Calculated properties

| Crystal | Symmetry | Case | Theory | Remark | Result |
|---|---|---|---|---|---|
| Rb2CaMgBi2 | P-4m2 | neutral Rb-on-Ca antisite, 24-atom cell, from the pure elements | SevenNet-0 (machine-learned potential) | - | formation enthalpy 1.83 eV |
| hexagonal Zr5CSb3 | P63/mcm | neutral O at an interstitial site (O_i), relative to the pure elements, supercell of 36 atoms | PBEsol | - | formation enthalpy -2.18 eV |
| TaNbAgS4 | - | nanosheet | HSE12s+SOC | doubtful | electron work function 6.07 eV |
| GdLa2O3 | - | slab model of the (10-10) surface, roughly 9 angstroms thick, using the ordered phase's crystallographic axes, outermost lanthanum atoms replaced by lutetium | r2SCAN | - | electron work function 3.44 eV |
| trigonal Ti2Ni3Cu | P-3m1 | - | EAM (force field) | - | elastic constant C44 27.36 GPa; polycrystalline Poisson's ratio ν (Hill average) 0.394; v_L (polycrystal) 4.770 km s⁻¹; v_t (polycrystal) 1.993 km s⁻¹; Debye temperature derived from elastic moduli 282.3 K |
| In6AlP2As5 | Cm | neutral In-on-P antisite (next to 4 In), 42-atom cell, from the pure elements | PET-OMat-S (machine-learned potential) | - | formation enthalpy 2.04 eV |
| Nb2GaC | R3m | neutral Nb vacancy (site 1 of 2), 28-atom cell | r2SCAN | - | near-Fermi-level density of states (DOS, window half-width ≈ 0.4 eV) 0.341 states/eV per atom |
| tetragonal Sc4Rh3Cu | P4/mmm | neutral Cu-site vacancy (V_Cu), 32-atom supercell | r2SCAN | - | near-Fermi-level density of states (DOS, window half-width ≈ 0.4 eV) 0.495 states/eV per atom |
| monoclinic Hf2PtGa2 | C2/m | (001) surface plane, film 8.6 angstroms in thickness | r2SCAN | - | near-Fermi-level density of states (DOS, window half-width ≈ 0.2 eV) 0.525 states/eV per atom |
| KGaSe2 | C2/c | - | PBEsol | - | volume per atom 29.2 Å3/atom |
| monoclinic Pt2Se3Te | P2/m | nanosheet, layer count 1 | BEEF-vdW | - | IP 5.49 eV |
| BaZnOS | P3m1 | (11-20) surface, 8.0 Å film | HSE06 | - | mean nearest-neighbour (NN) spacing 2.138 angstrom; distance between the top and bottom atomic planes of the slab 6.187 angstrom; separation of the closest pair of atoms 1.849 angstrom |